[HSE06-D3//r²SCAN+rVV10] Hf(OEt)4 adsorbed on 4H-SiC(0001), with one OH on each top Si atom, coverage 0.56 per nm², reacted: HfC8H21O4 (with H from the surface, on O) (remark: not checked against measurements; an idealized termination; counts from the monomer, though the vapour can be largely dimers; other products may be lower): reactive adsorption energy from the gas (negative if exothermic) = -1.83 eV
[HSE06 on r²SCAN+rVV10 geometries] Sr-doped monoclinic Hf0.5Zr0.5O2 (P21/c) with Sr on 3.12% of cation sites and charge-compensating vacancies on 1.56% of O sites, clamped to the polar phase's (001) plane at 0% biaxial strain, in its own lowest orientation, one quasi-random Zr16Hf15SrO63 cell (remark: not checked against measurements): theoretical band gap (counting any defect levels) = 5.37 eV